First-principles data

Compound; Symmetry; Case; Functional; Remark; Result
MnCl2 surface with (10-14) orientation; -; reaction MnBr2* → Mn vacancy + MnBr2(g) at a top Mn atom (originally bonded to 5 Cl), in-plane supercell area: 1.58 nm2; RPBE//r2SCAN+rVV10; not checked against measurements; etch product desorption energy 0.97 eV
Ga-Zn-O in the amorphous phase (Ga:Zn at. ratio 5:1); -; "O atom (bonded to 1 Ga and 2 Zn; 3.90 Å from the defect) at interstitial H (charge +1; as a hydroxyl; nearest metals Ga at 2.4 Å, Ga at 2.5 Å, Ga at 2.5 Å, Zn at 3.0 Å and Ga at 3.1 Å)"; LAK on r2SCAN geometries; "such values missed their lab check; a learned potential made the glass"; C_Q (e²qQ/h) of ¹⁷O 4.48 MHz
reaction H2* → 2 H* on Al-terminated γ-TiAl(110) precovered with 13.9 N per nm²; -; periodic surface cell of 1.37 square nanometres; r2SCAN+rVV10//rev-vdW-DF2; "the same calculation in rev-vdW-DF2 missed its lab check on clean surfaces' barriers; the surface itself rearranges; the layer rearranges into a lower form than its reference; an adsorbed state may be short-lived; the layer has a lower arrangement that the search missed; counts from the reactant's rearranged layer; the top may be too high, as its layer is in a higher form than the reactant's; may include a further rebuilding of the surface; a lower path may have been missed; the slab's lower magnetic state isn't used"; activation barrier relative to the adsorbed reactant 0.58 eV
Si dangling bond (back-bonded to one Ge, one O and one Si) with added Cl near the interface between HfO2/SiO2 and Si0.5Ge0.5(001) strained to the Si lattice; -; 0.4 Å into the Si0.5Ge0.5 from interface 4, lower (001) face of Si0.5Ge0.5 against SiO2; HSE06; "one site in one model; the site was built around H, so may be tight; a lower structure may be missing; not checked against measurements"; "energy required to remove the Cl atom to a free neutral atom at fixed defect charge 0 4.36 eV; energy released on binding a free Cl atom when EF lies at the top of the Si0.5Ge0.5 valence band 4.36 eV; Eb vs. free Cl atom (EF = Ev + Eg/2 in Si0.5Ge0.5, > 0 if bound) 4.36 eV; chlorine binding energy referenced to the isolated atom in the n-type limit (Fermi energy at the CBM of Si0.5Ge0.5, positive if favorable) 4.13 eV"
bare AlN(10-10) surface; -; recoil ejection of Al from the surface, PKA: Al with 4 Al–N bonds to the surface, depth from topmost atom: 0.76 Å, direction: outward normal, cell: 0.93 nm², temperature: 0 K; PBEsol on r2SCAN geometries; not checked against measurements; single-point removal energy of neutral Al with no geometry optimization 14.04 eV
amorphous ZrO2 film on amorphous Al2O3; -; "Zr atom (bonded to 6 O at 1.98 to 2.79 Å; 2.3 Å from the defect's centre; 1.7 Å into the amorphous ZrO2 from the interface) at an O vacancy (charge +2; 1.8 Å into the amorphous ZrO2 from the interface) in a stack"; r2SCAN ΔSCF on HSE06 geometries; "atoms' shifts narrowly missed their lab check; one small model of the interface; includes a wider rearrangement of the stack"; ΔEB(Zr 3d) relative to the same atom in the defect-free system 0.52 eV
amorphous mixed oxide of indium, gallium and zinc in the atomic proportions 1:4:1; -; Zn atom (bonded to 4 O at 1.96 to 2.00 Å) (the lower in coupling of 2 such), defect-free quenched configuration #3; r2SCAN with semicore states; "such values missed their lab check; a learned potential made the glass"; C_Q (e²qQ/h) of ⁶⁷Zn 18.2 MHz
bilayer of SnSSe (S-Sn-Se from the bottom) on GaSe sliding from AbbA BcA to AbbA CaB stacking; -; site letters run upward, cations lowercase and anions uppercase, layers constrained to equal in-plane lattice constants; r2SCAN+rVV10; not checked against measurements; "interlayer binding energy (in AbbA BcA stacking) 15.38 meV/Å²; sliding barrier out of AbbA BcA stacking 19.24 meV per unit cell; sliding barrier per area (out of AbbA BcA stacking) 1.585 meV/Å²; sliding barrier out of AbbA CaB stacking 12.29 meV per unit cell"
a-SiO2 (4.1 OH/nm²); -; "band of the Si-O stretch of OH bonded to Si (mixed with the motion of the slab's own bonds; the lower in wavenumber of 2 such; 2 modes per cell) at the reacting site before the step O-H* + O-HfBr3* → (O)2HfBr2* + HBr (earlier: HfBr4 binds at O-H and loses Br as HBr), slab model with a cell area of 1.5 nm²"; rev-vdW-DF2; "such values missed their lab check in r2SCAN+rVV10; one small patch, and a learned potential made the glass"; mean harmonic wavenumber weighted by IR intensity 945 cm⁻¹
otherwise clean Si(001)-2×1, with its top layer of Ge; -; "reaction SiHCl2* → SiHCl* + Cl* (decomposition of an adsorbed fragment; the group's Cl moves to a surface Ge atom that is three or more bonds from its site, and its Si atom bonds to a surface Ge atom that is two bonds from its site) at the two atoms of one dimer (Ge-SiHCl2 and Ge-H), 2.36 nm² cell"; rev-vdW-DF2//r2SCAN+rVV10; "r2SCAN+rVV10 missed its lab check on barriers; the reference surface relaxed to a lower form"; backward reaction barrier 0.29 eV
LiRh3; Imm2, No. 44; -; LAK; not checked against measurements; "ballistic conductance per unit area across the (111) plane 1.32 ×10¹⁵ S/m²; ballistic conductance per area, mean over all planes 1.16 ×10¹⁵ S/m²"
hydroxylated α-Al2O3(0001) (15.3 bridging OH/nm²); -; "band of the bend of OH bonded to two Al (mixed with the bend of OH bonded to two Al and Mo; the 2nd highest in wavenumber of 3 such; 5 modes per cell) at the reacting site after the step O-H* + O-MoF5* → (O)2MoF4* + HF (earlier: MoF6 binds at O-H and loses F as HF), slab model with a cell area of 1.4 nm²"; rev-vdW-DF2; "such values missed their lab check in r2SCAN+rVV10; the product may have lower forms"; mean harmonic wavenumber weighted by IR intensity 916 cm⁻¹